Calculated properties

Task: estimate the PBEsol ΔSCF on r2SCAN geometries result for a boron antisite on the nitrogen site in h-boron nitride (P6₃/mmc) (at the measured lattice, charge -2, atom: N with 3 B at 1.42 to 1.55 Å, 2.8 Å from the defect) (remark: such values missed their lab check).
Answer: N 1s core-level shift relative to the perfect crystal -2.51 eV